{"formula": "gas-phase reaction MoCl3(NH2)2 → MoCl3(NH2) + NH2", "xc": "PBE0-D3(BJ)", "remark": "not checked against measurements", "bond dissociation enthalpy (BDE) at 298 K [kJ mol⁻¹]": 236.1, "entropy of reaction, ΔS_rxn (T = 298 K, P = 1 bar) [J/(mol K)]": 189}
{"formula": "clean C54-TiSi2(001)", "case": "reaction Hf(NMe2)4 → C8H23HfN4* + H* (by C-H scission; Hf(NMe2)4 = tetrakis(dimethylamido)hafnium) at a full inhibitor layer of butanethiol (bound by BuSH → C4H9S* + H*; 5.1 per nm²), less one molecule per cell,, slab cell with a surface area of 1.57 nm²", "xc": "r²SCAN+rVV10", "remark": "not checked against measurements; an unconfirmed saddle; the slab has a lower form", "transition-state energy relative to the separated reactants [eV]": 1.48, "reaction barrier from the adsorbed state [eV]": 2.17, "shift of the transition-state energy by the inhibitor, inhibited less uninhibited surface, each at its best site [eV]": 3.94}
{"formula": "initially bare AlN(10-10), after replacing 4.3 N per nm² by 3 F each", "case": "removal of one surface atom as AlF3(g), A = 0.93 nm² per surface cell", "xc": "r²SCAN+rVV10", "remark": "not checked against measurements; a rebuilt layer, which a real surface needn't reach; an upper bound", "lowest-energy removal cost among the sites examined, any ligands taken off the surface [eV]": 3.94}
{"formula": "LiTaO3", "sg": "R3c", "case": "LiNbO3-type structure, in tension along [0001], other stresses relaxed", "xc": "DFT (r2SCAN)", "remark": "past the first instability in r2SCAN", "strain energy at 15% tensile strain [meV/atom]": 152.7, "strain energy at 17.5% tensile strain [meV/atom]": 199.0, "strain energy at 20% tensile strain [meV/atom]": 247.3, "strain energy at 22.5% tensile strain [meV/atom]": 296.1, "strain energy at 25% tensile strain [meV/atom]": 344.3, "strain energy at 27.5% tensile strain [meV/atom]": 391.5}
{"formula": "amorphous InGaZnO4 of low density (5.53 g/cm³)", "case": "In atom (with a share of the trapped electrons; neighbours O at 2.12, 2.18, 2.25 and 2.41 Å; nearest metal In at 2.84 Å; 1.97 Å from the defect) at an O vacancy holding one H (charge -1; as H on metal; the missing O was bonded to 4 In; nearest metals In at 1.9 Å, In at 2.0 Å, In at 2.5 Å, In at 2.7 Å and Ga at 3.6 Å)", "xc": "HSE06 on r²SCAN geometries", "remark": "such values missed their lab check, which had only other elements; a learned potential made the glass; metals trap two of the electrons, and in HSE06 such forms are almost never as stable as charge +1; includes a lasting rearrangement of the glass", "¹¹⁵In NQCC (C_Q) [MHz]": -279, "EFG asymmetry parameter η": 0.86}
{"formula": "Bi dissolved interstitially in low-k organosilicate glass (SiCOH) with two CH3 groups for every three Si", "case": "averaged over the lowest-energy site in each cell", "xc": "DD-PBE0 on r²SCAN geometries", "remark": "not checked against measurements; the glass is a bond-switching model", "(+/2+) thermodynamic transition level above the valence band edge [eV]": 3.10, "(0/+) thermodynamic transition level above the valence band edge [eV]": 4.91, "(-/0) thermodynamic transition level above the valence band edge [eV]": 7.45}
{"formula": "amorphous Al2O3 with 7.2 OH/nm²", "case": "reaction [C6H5N]H* + Hf(NMe2)4 → [C6H5N]Hf(NMe2)3* + HNMe2 (Hf(NMe2)4 = tetrakis(dimethylamido)hafnium) at a full inhibitor layer of aniline (bound by aniline + OH* → C6H6N* + H2O; 4.5 per nm²), less one molecule per cell,, 1.11 nm² supercell, gas pressure 10 Pa", "xc": "transition-state theory on ωB97M-V//r²SCAN+rVV10", "remark": "not checked against measurements; one patch of a glass that a learned potential made; the slab has a lower form; with estimated vibrations", "Arrhenius activation energy of the surface reaction starting from the adsorbed state at 250 °C [eV]": 1.68, "common logarithm of the forward reaction rate coefficient (per second, from the adsorbed state) at 250 °C": -7.3, "log10 of the reverse rate constant in s⁻¹ at 250 °C": 6.7, "log10 of the reactive uptake coefficient at 250 °C": -19.3}
{"formula": "molybdenum diphosphide (MoP2)", "sg": "Cmc21, no. 36", "case": "r2SCAN-relaxed structure, a < c < b", "xc": "LAK + Boltzmann transport with a constant mean free path", "remark": "the same calculation in r2SCAN missed its lab check; so anisotropic that a polycrystal's value can lie far from the mean", "nH(295 K) from the magnitude of the mean Hall coefficient [×10²² cm⁻³]": 0.669, "ratio of Hall mobility to mean free path (in nm) at 295 K [cm²/(V s)]": 1.84}
{"formula": "gas-phase electron-impact dissociative ionization AsClBr2 + e⁻ → Cl⁺ + AsBr2 + 2e⁻", "xc": "B2GP-PLYP-D3(BJ)//ωB97X-D3(BJ)", "remark": "not checked against measurements", "thermochemical threshold at 0 K [eV]": 15.94}
{"formula": "low quartz (silica)", "case": "defect pair of the Si vacancy and Sn replacing Si, charge 0, atom: O with 1 Si at 1.58 Å and 1 Sn at 1.91 Å, 1.9 Å from the defect", "xc": "r²SCAN ΔSCF", "remark": "such values missed their lab check", "O 1s core-level shift relative to the perfect crystal [eV]": -1.12, "O 1s BE shift due to initial-state effects, relative to the perfect lattice [eV]": -0.57, "final-state contribution to the O 1s core-level shift relative to the perfect crystal [eV]": -0.55}
{"formula": "clean NiSi(010) surface (indexed in Pnma with b as the shortest axis)", "case": "O atom (bonded to C, and to Si of the surface) of intact adsorbed COS, 0.89 nm⁻² coverage", "xc": "RPBE ΔSCF on r²SCAN+rVV10 geometries", "remark": "not checked against measurements; the thin slab distorts; the surface is metastable, as it has a lower form", "O 1s binding energy plus the adsorbate-free surface's work function minus the 1s binding energy of O bonded to C in gaseous COS [eV]": -3.98}
{"formula": "amorphous Ga-Zn oxide (Ga:Zn = 1:2)", "case": "Zn atom (bonded to 4 O at 1.92 to 2.11 Å), defect-free, quenched sample 1", "xc": "HSE06 on r²SCAN geometries", "remark": "such values missed their lab check; a learned potential made the glass", "⁶⁷Zn quadrupolar coupling constant C_Q [MHz]": 20.9}